First-principles data

1. CHOH(ads) → CH(ads) + OH(ads) on Ru(10-15): rev-vdW-DF2 (remark: this method missed its lab check) intrinsic activation energy of the surface step, from the adsorbed reactant 0.48 eV
2. reaction Mo((CH3)3CN)2(N(CH3)2)2* → Mo((CH3)3CN)(N(CH3)2)2* + (CH3)3CN* on Mo(110) precovered with 2.3 (CH3)3CN per nm², in-plane cell area 1.75 nm²: r2SCAN+rVV10//rev-vdW-DF2 (remark: the same calculation in rev-vdW-DF2 missed its lab check on clean surfaces' barriers) intrinsic activation energy of the surface step, from the adsorbed reactant 0.74 eV, transition-state energy referenced to the vapour-phase reactant -1.44 eV, transition-state destabilization relative to the clean surface, both energies referenced to the gas (positive = less stable) 3.37 eV